Relaxed structures from a DFT study of the aqueous cleavage of the Si-O bond of Si(OH)3-OSi(NH2)3 (a cluster model of silicon oxynitride) by F⁻; 3 further explicit waters

They can include metastable forms and fragments. Learned potentials proposed many of the starting structures.

The reactants' complex (1 F, 15 H, 3 N, 7 O and 2 Si atoms, charge -1, singlet), relaxed in B3LYP-D4 in a continuum of water:
28
pbc="F F F"
N 0.759 0.879 -1.54
Si 0.15 1.367 -0.007
N -1.244 2.333 -0.331
N 1.504 1.96 0.877
O -0.41 0.15 0.937
Si -1.192 -1.27 1.106
O -0.204 -2.332 1.837
O -1.723 -1.783 -0.362
O -2.567 -1.09 1.975
F 1.93 -2.555 0.527
O 0.619 -1.998 -1.679
O 3.347 -0.335 0.88
O -2.974 0.449 -1.723
H 1.757 0.979 -1.721
H 0.225 1.117 -2.375
H -1.838 2.574 0.463
H -1.116 3.161 -0.913
H 2.022 2.745 0.481
H 1.382 2.111 1.879
H 0.694 -2.458 1.373
H -0.963 -1.97 -0.98
H -2.5 -0.805 2.898
H 0.716 -1.015 -1.71
H 1.183 -2.266 -0.903
H 2.786 -1.141 0.75
H 2.725 0.427 0.881
H -2.424 1.147 -1.294
H -2.642 -0.381 -1.326

The products' complex (1 F, 15 H, 3 N, 7 O and 2 Si atoms, charge -1, singlet), relaxed in B3LYP-D4 in a continuum of water:
28
pbc="F F F"
N 1.051 -1.689 -1.05
Si -0.304 -1.892 0.005
N -1.683 -1.727 -1.049
N -0.029 -3.312 0.914
O -0.498 -0.719 1.139
Si -1.022 1.955 -1.179
O 0.499 2.525 -1.448
O -1.34 1.578 0.325
O -1.372 0.758 -2.249
F -1.923 3.216 -1.69
O 2.331 0.804 -0.438
O 1.627 0.704 2.275
O -0.083 2.897 2.233
H 0.873 -1.538 -2.042
H 1.848 -2.314 -0.935
H -2.593 -1.682 -0.587
H -1.749 -2.401 -1.815
H -0.573 -3.493 1.755
H 0.21 -4.183 0.444
H 1.221 1.939 -1.095
H -0.863 0.181 0.821
H -1.53 -0.148 -1.85
H 1.914 -0.064 -0.676
H 2.203 0.852 0.538
H 0.94 0.066 1.981
H 1.12 1.546 2.352
H 0.309 3.69 1.838
H -0.585 2.45 1.482

An intermediate (1 F, 15 H, 3 N, 7 O and 2 Si atoms, charge -1, singlet), relaxed in B3LYP-D4 in a continuum of water:
28
pbc="F F F"
N 0.455 2.407 -0.33
Si -0.512 0.98 -0.518
N -0.692 0.598 -2.206
N -2.076 1.237 0.188
O 0.198 -0.251 0.201
Si 0.927 -1.61 0.942
O -0.086 -2.733 0.224
O 0.568 -0.988 2.479
O 2.414 -1.243 0.212
F 1.724 -2.964 1.753
O -1.84 -1.927 -1.845
O 3.074 1.284 -0.694
O -1.4 0.892 2.957
H 0.538 2.79 0.613
H 0.272 3.176 -0.977
H 0.169 0.44 -2.732
H -1.295 1.214 -2.754
H -2.77 0.5 0.062
H -2.521 2.138 0.008
H -1.455 -1.039 -2.092
H 0.856 -1.571 3.196
H 3.118 -1.856 0.467
H -1.647 -2.505 -2.598
H -0.704 -2.37 -0.445
H 2.204 1.746 -0.602
H 2.88 0.373 -0.374
H -1.704 1.07 2.034
H -0.695 0.215 2.833

A reactant or product on its own (9 H, 3 N, 4 O and 2 Si atoms, singlet), relaxed in B3LYP-D4 in a continuum of water:
18
pbc="F F F"
N -0.229 -0.606 -2.475
Si -0.112 0.302 -1.038
N 0.829 1.681 -1.358
N -1.522 0.916 -0.222
O 0.503 -0.795 0.056
Si 0.556 -0.918 1.683
O 2.072 -0.787 2.28
O -0.428 0.244 2.29
O 0.147 -2.424 2.173
H -0.582 -0.177 -3.327
H -0.462 -1.596 -2.439
H 1.677 1.617 -1.917
H 0.871 2.46 -0.706
H -1.877 1.817 -0.541
H -2.312 0.276 -0.131
H 2.533 0.06 2.184
H -0.942 0.701 1.571
H -0.721 -2.77 1.918
